Simulation summary

- a vacancy of Pt beside an adatom of H in free-standing monolayer 1T-PtSe2: r²SCAN+rVV10 (remark: the same atoms are lower as another defect; such values missed their lab check) transition level ε(+/0) measured from the VBM 0.63 eV, transition level ε(+/0) measured down from the CBM 0.94 eV, (+1/0) transition level referenced to vacuum -5.32 eV